Computed values

Compound & Symmetry & Case & Method & Remark & Effective phonon frequency ħΩ for charge state +1 in the +1/0 configuration coordinate diagram [meV] & Relaxation energy in charge state 0, from the equilibrium geometry of charge state +1 [eV] & S (q = 0, from the q = +1 geometry) & Effective phonon frequency ħΩ for charge state 0 in the +1/0 configuration coordinate diagram [meV] & Luminescence band width at 0 K for capture of an electron by the defect with charge +1 [eV] \\
\hline
HfO2 & Pca21 & Al on Hf's site, net spin 2 μB at charge +1 and 1 μB at charge 0 & DD-r²SCAN & the same atoms are lower as another defect; such values missed their lab check & 28 & 1.39 & 39 & 31 & 0.55 \\